First-principles data

## TeSeO6 (space group R-3, no. 148)
PBEsol results
remark: doubtful
mean high-frequency relative permittivity: 6.404
zero-frequency electronic refractive index (directional average): 2.531

## ZnCdSSe (space group Cm, no. 8)
PBEsol results
remark: doubtful
mean high-frequency relative permittivity: 6.819
zero-frequency electronic refractive index (directional average): 2.611